Simulation summary

According to SOGGA, WS₂O (P4/mmm) has a density of states within about 0.4 eV of the Fermi level of 0.302 states/eV per atom.
According to r2SCAN, neutral copper on the palladium site (6-fold site) in CuPd₅Se₈ (I4̄m2) (cell size N_atoms = 28) has a density of states within about 0.4 eV of the Fermi level of 0.502 states/eV per atom.
According to PBEsol, Sn₂Zr₃Sc (P4̄m2) has a density of states within about 0.4 eV of the Fermi level of 0.876 states/eV per atom.
At the r2SCAN+SOC level, aluminum replacing tin (site 2 of 2) in SnSi₃ (P3m1) (sublattice concentration 1/8) shows a density of states within about 0.4 eV of the Fermi level of 0.090 states/eV per atom.
According to HSE06, V substituting for Mo in Mo3Al2C (P4132) (1 in 12) (remark: doubtful: the cells may differ in a second way, such as a distortion that only some of them made, so their differences needn't come from the stated change) has a density of states within about 0.4 eV of the Fermi level of 0.441 states/eV per atom.
At the HSE06 level, Fe substituting for Sn in α-SnO (P4/nmm) (1 in 16) shows a density of states within about 0.4 eV of the Fermi level of 0.009 states/eV per atom, a net spin moment of the cell of 4 μB and a largest spin moment on one atom of 3.540 μB.
According to r2SCAN+SOC, phosphorus replacing carbon (site 4 of 4) in V₃Ta₄C₇ (R3̄m) (x_P = 4.76%) has a density of states within about 0.4 eV of the Fermi level of 0.451 states/eV per atom.
At the r2SCAN level, Y2FeRu3As2P2 (C2) shows a density of states within about 0.4 eV of the Fermi level of 0.393 states/eV per atom and an energy of mixing from YRu2AsP and YFe2AsP in the I4mm structure of 16.01 meV/atom.
According to HSE06, Pd₆Y₂P₃ (P31m) has a density of states within about 0.4 eV of the Fermi level of 0.359 states/eV per atom.
At the HSE06 level, AgZr₄Hf (P4/mmm) shows a density of states within about 0.4 eV of the Fermi level of 0.870 states/eV per atom.
At the r2SCAN level, germanium replacing gallium in GaCuAg (P6̄m2) (sublattice concentration 1/12) shows a density of states within about 0.4 eV of the Fermi level of 0.278 states/eV per atom.
According to PBEsol, a neutral interstitial hydrogen atom in Al₁₁FeLa (P1̄) (cell size N_atoms = 26) has a density of states within about 0.4 eV of the Fermi level of 0.448 states/eV per atom.
According to PBEsol, niobium replacing zirconium in AuRh₂Zr₂ (P4/mbm) (sublattice concentration 1/12) has a density of states within about 0.4 eV of the Fermi level of 0.692 states/eV per atom.
According to HISS, mercury replacing indium in In₂Zn (Fm3̄m) (sublattice concentration 1/16) (remark: doubtful) has a density of states within about 0.4 eV of the Fermi level of 0.294 states/eV per atom.
According to PBEsol, Mo4Fe3 (Cmmm) (remark: doubtful) has a density of states within about 0.4 eV of the Fermi level of 0.966 states/eV per atom and a largest spin moment on one atom of 1.129 μB.
According to r2SCAN+SOC, neutral palladium on the gold site in Zn₃AuPd₂ (P4/mmm) (cell size N_atoms = 24) has a density of states within about 0.4 eV of the Fermi level of 0.292 states/eV per atom.
At the PBEsol level, Al substituting for Ni in Ru2NiB2 (P4/mbm) (1 in 8) shows a density of states within about 0.4 eV of the Fermi level of 0.635 states/eV per atom.
According to r2SCAN, a neutral tantalum vacancy in TiNb₄TaC₃ (Cm) (cell size N_atoms = 36) has a density of states within about 0.4 eV of the Fermi level of 0.487 states/eV per atom.
At the optB88-vdW level, Bi substituting for Sb (site 3 of 3) in Mo2Sb3 (C2/m) (1 in 18) (remark: doubtful: the average over energy may be far from the value at the Fermi level itself, and can even change the other way) shows a density of states within about 0.4 eV of the Fermi level of 0.493 states/eV per atom.
According to HSE06, arsenic replacing silicon (next to 4 Mo, 6 Si and 2 W) in MoTiW₂Si₄ (Pmm2) (sublattice concentration 1/16) has a density of states within about 0.4 eV of the Fermi level of 0.346 states/eV per atom.
At the PBEsol level, Ce₄N₂Se₃ (C2/c) shows a density of states within about 0.4 eV of the Fermi level of 2.917 states/eV per atom, a spin polarisation near the Fermi level of 65.86 % and a largest spin moment on one atom of 0.665 μB.
According to r2SCAN, In₂Cu₂PdPtZr₂ (P4̄m2) has a density of states within about 0.4 eV of the Fermi level of 0.391 states/eV per atom.
According to HSE06, a neutral calcium vacancy (site 1 of 2) in Pd₂Ca₃As₄ (C2/m) (cell size N_atoms = 36) (remark: doubtful) has a density of states within about 0.4 eV of the Fermi level of 0.325 states/eV per atom.
According to r2SCAN, neutral scandium on the platinum site in ZnPt₂IrSc₄ (R3̄m) (cell size N_atoms = 32) has a density of states within about 0.4 eV of the Fermi level of 0.602 states/eV per atom.
According to r2SCAN, niobium replacing hafnium in TiHf₂S₂Se₄ (P3̄m1) (sublattice concentration 1/8) has a density of states within about 0.4 eV of the Fermi level of 0.328 states/eV per atom.
According to r2SCAN+SOC, a neutral gold vacancy (site 1 of 2) in AgAu₆Mg (P6̄m2) (cell size N_atoms = 24) has a density of states within about 0.4 eV of the Fermi level of 0.269 states/eV per atom.
According to PBEsol, GaTl₈ (C2/m) has a density of states within about 0.4 eV of the Fermi level of 0.444 states/eV per atom.
At the HSE06 level, Ga₃Zn₄Sr₂Ge (C222) shows a density of states within about 0.4 eV of the Fermi level of 0.304 states/eV per atom.
According to rev-vdW-DF2, indium replacing titanium in MAX-phase GaTi₂N (x_In = 25%) has a density of states within about 0.4 eV of the Fermi level of 0.418 states/eV per atom.
At the r2SCAN-L level, PdTi₅ (P2/m) shows a density of states within about 0.4 eV of the Fermi level of 1.421 states/eV per atom.
At the BLYP level, bismuth replacing cobalt in L21 GaMnCo₂ (sublattice concentration 1/16) shows a density of states within about 0.4 eV of the Fermi level of 0.624 states/eV per atom, a spin polarisation near the Fermi level of 33.62 %, a net spin moment of the cell of 36.64 μB and a largest spin moment on one atom of 2.889 μB.
According to LDA, cobalt replacing copper in Cu₄CsS₃ (P4/mmm) (sublattice concentration 1/16) has a density of states within about 0.4 eV of the Fermi level of 0.515 states/eV per atom, a spin polarisation near the Fermi level of -8.44 %, a net spin moment of the cell of 2.876 μB and a largest spin moment on one atom of 1.914 μB.